First-principles data

CN (Pnnm), +1% uniaxial strain along [010], other dimensions held by r2SCAN -> lowest q = 0 optical phonon frequency ν_opt (minus sign if imaginary) 296.3 cm^-1
Sn₃Si₂Ge (Imm2), -0.5% biaxial strain in the (001) plane by GFN1-xTB (tight binding) -> lowest q = 0 optical phonon frequency ν_opt (minus sign if imaginary) 23.01 cm^-1
MnPd₂Ga (Fm-3m) by HSEsol -> lowest q = 0 optical phonon frequency ν_opt (minus sign if imaginary) 121.7 cm^-1
HgAl₄Sb₄S (R3m) by PBEsol -> lowest q = 0 optical phonon frequency ν_opt (minus sign if imaginary) 22.82 cm^-1
AlNbO₄ (aluminium niobate) (P2/c) by r²SCAN+D3(BJ) -> lowest q = 0 optical phonon frequency ν_opt (minus sign if imaginary) 157.8 cm^-1, average high-frequency dielectric constant 4.640, directionally averaged long-wavelength refractive index 2.154
Pb₂Mg₂STe₂Se (Amm2) by PET-OMat-S (machine-learned potential) -> lowest q = 0 optical phonon frequency ν_opt (minus sign if imaginary) -40.95 cm^-1
TaNb₃Ni₂ (Amm2), -2.4% biaxial strain in the (100) plane, other dimensions held by PBEsol -> lowest q = 0 optical phonon frequency ν_opt (minus sign if imaginary) 124.7 cm^-1
ScGa₃N₃As (P3m1) by PBEsol -> lowest q = 0 optical phonon frequency ν_opt (minus sign if imaginary) 51.16 cm^-1